Simulation summary

When the lithium peroxide (0001) (P6$_3$/mmc)/calcium molybdate (101) (I4$_1$/a) interface is calculated with r²SCAN+rVV10 with HSE06 band edges, the valence-band offset (LiO minus CaMoO$_4$) is 1.97 eV and the conduction-band offset (LiO minus CaMoO$_4$) is 1.51 eV. We ran r²SCAN+rVV10 with HSE06 band edges on the CuBS$_2$(101) (I-42d)/indium borate (10-11) (R-3c) interface and found that its valence-band offset (CuBS$_2$ minus InBO$_3$) is 2.90 eV and its conduction-band offset (CuBS$_2$ minus InBO$_3$) is 0.877 eV. When R-3m BaGeF6(11-20) on R-3m BaSiF6(11-20) is calculated with r²SCAN+rVV10 with HSE06 band edges, the valence-band offset (BaGeF$_6$ minus BaSiF$_6$) is 0.0326 eV and the conduction-band offset (BaGeF$_6$ minus BaSiF$_6$) is -1.73 eV. We ran r²SCAN+rVV10 with HSE06 band edges on Fm-3m LiBr(100) on P4/nmm SrTiN2(001), fit 2 and found that its valence-band offset (LiBr minus SrTiN$_2$) is -3.10 eV and its conduction-band offset (LiBr minus SrTiN$_2$) is 1.12 eV. We ran r²SCAN+rVV10 with HSE06 band edges on the magnesium chloride (0001) (P-3m1)/cadmium telluride (111)A (F-43m) interface, coincidence cell 3 and found that its valence-band offset (MgCl$_2$ minus CdTe) is -4.07 eV and its conduction-band offset (MgCl$_2$ minus CdTe) is 1.64 eV. We ran r²SCAN+rVV10 with HSE06 band edges on the calcium stannate (001) (Pnma)/yttrium scandate (001) (Pnma) interface and found that its valence-band offset (CaSnO$_3$ minus YScO$_3$) is -0.691 eV and its conduction-band offset (CaSnO$_3$ minus YScO$_3$) is -2.79 eV. When the titanium dioxide (101) (I4$_1$/amd)/germanium telluride (11-20) (R3m) interface is calculated with r²SCAN+rVV10 with HSE06 band edges, the valence-band offset (TiO$_2$ minus GeTe) is -3.62 eV and the conduction-band offset (TiO$_2$ minus GeTe) is -0.736 eV. When the molybdenum trioxide (100) (Pnma)/cadmium sulfide (100) (F-43m) interface is calculated with r²SCAN+rVV10 with HSE06 band edges, the valence-band offset (MoO$_3$ minus CdS) is -1.89 eV and the conduction-band offset (MoO$_3$ minus CdS) is -0.796 eV. When the argon(100) (Fm-3m)/xenon difluoride (101) (I4/mmm) interface is calculated with r²SCAN+rVV10 with HSE06 band edges, the valence-band offset (Ar minus XeF$_2$) is -2.50 eV and the conduction-band offset (Ar minus XeF$_2$) is 4.03 eV. When the sodium fluoride (100) (Fm-3m)/lead telluride (100) (Fm-3m) interface is calculated with r²SCAN+rVV10 with HSE06 band edges, the valence-band offset (NaF minus PbTe) is -4.53 eV and the conduction-band offset (NaF minus PbTe) is 3.92 eV. When the copper(I) iodide (111)A (F-43m)/molybdenum disulfide (0001) (R3m) interface is calculated with r²SCAN+rVV10 with HSE06 band edges, the valence-band offset (CuI minus MoS$_2$) is 0.497 eV and the conduction-band offset (CuI minus MoS$_2$) is 1.64 eV. We ran r²SCAN+rVV10 with HSE06 band edges on the magnesium chloride (0001) (P-3m1)/molybdenum ditelluride (0001) (P6$_3$/mmc) interface and found that its valence-band offset (MgCl$_2$ minus MoTe$_2$) is -3.90 eV and its conduction-band offset (MgCl$_2$ minus MoTe$_2$) is 1.90 eV. We ran r²SCAN+rVV10 with HSE06 band edges on Fm-3m SrF2(110) on P3121 BeF2(10-11) and found that its valence-band offset (SrF$_2$ minus BeF$_2$) is 2.73 eV and its conduction-band offset (SrF$_2$ minus BeF$_2$) is 0.734 eV. We ran r²SCAN+rVV10 with HSE06 band edges on the lithium bromide (100) (Fm-3m)/copper zinc germanium sulfide (001) (I-42m) interface and found that its valence-band offset (LiBr minus Cu$_2$ZnGeS$_4$) is -2.12 eV and its conduction-band offset (LiBr minus Cu$_2$ZnGeS$_4$) is 2.36 eV. We ran r²SCAN+rVV10 with HSE06 band edges on the barium fluoride (110) (Fm-3m)/boron nitride (0001) (P6$_3$/mmc) interface, coincidence cell 2 and found that its valence-band offset (BaF$_2$ minus BN) is -1.59 eV and its conduction-band offset (BaF$_2$ minus BN) is 1.73 eV. We ran r²SCAN+rVV10 with HSE06 band edges on the strontium chloride (111) (Fm-3m)/silicon disulfide (100) (Ibam) interface and found that its valence-band offset (SrCl$_2$ minus SiS$_2$) is -1.22 eV and its conduction-band offset (SrCl$_2$ minus SiS$_2$) is 1.56 eV. When the magnesium oxide (100) (Fm-3m)/barium cerate (001) (Pnma) interface is calculated with r²SCAN+rVV10 with HSE06 band edges, the valence-band offset (MgO minus BaCeO$_3$) is 0.0119 eV and the conduction-band offset (MgO minus BaCeO$_3$) is 2.81 eV. When Fm-3m LiI(100) on Pm-3m RbGeI3(100) is calculated with r²SCAN+rVV10 with HSE06 band edges, the valence-band offset (LiI minus RbGeI$_3$) is -1.47 eV and the conduction-band offset (LiI minus RbGeI$_3$) is 3.14 eV. When the RbLuS$_2$(10-14) (R-3m)/Sm$_2$O$_2$Te(103) (I4/mmm) interface is calculated with r²SCAN+rVV10 with HSE06 band edges (remark: 4f levels left out), the valence-band offset (RbLuS$_2$ minus Sm$_2$O$_2$Te) is -1.19 eV and the conduction-band offset (RbLuS$_2$ minus Sm$_2$O$_2$Te) is 0.0167 eV. When the yttrium oxyfluoride (0001) (R-3m)/manganese phosphorus trisulfide (001) (C2/m) interface is calculated with r²SCAN+rVV10 with HSE06 band edges, the valence-band offset (YOF minus MnPS$_3$) is -0.544 eV and the conduction-band offset (YOF minus MnPS$_3$) is 3.13 eV. We ran r²SCAN+rVV10 with HSE06 band edges on the KTbS$_2$(10-14) (R-3m)/gallium oxide (100) (C2/m) interface (remark: 4f levels left out) and found that its valence-band offset (KTbS$_2$ minus Ga$_2$O$_3$) is 2.30 eV and its conduction-band offset (KTbS$_2$ minus Ga$_2$O$_3$) is 1.27 eV. When the gallium phosphide (100) (F-43m)/zinc sulfide (100) (F-43m) interface, coincidence cell 2 is calculated with r²SCAN+rVV10 with HSE06 band edges, the valence-band offset (GaP minus ZnS) is 0.727 eV and the conduction-band offset (GaP minus ZnS) is -0.464 eV. In experiments on the interface of ZnS with GaP, the valence band offset is 0.83 eV (GaP's edge is the higher). We ran r²SCAN+rVV10 with HSE06 band edges on the barium fluoride (110) (Fm-3m)/scandium tantalate (110) (P2/c) interface and found that its valence-band offset (BaF$_2$ minus ScTaO$_4$) is -1.97 eV and its conduction-band offset (BaF$_2$ minus ScTaO$_4$) is 1.07 eV. When the lithium oxide (111) (Fm-3m)/bismuth oxyselenide (101) (I4/mmm) interface, coincidence cell 3 is calculated with r²SCAN+rVV10 with HSE06 band edges, the valence-band offset (Li$_2$O minus Bi$_2$O$_2$Se) is -1.06 eV and the conduction-band offset (Li$_2$O minus Bi$_2$O$_2$Se) is 4.66 eV.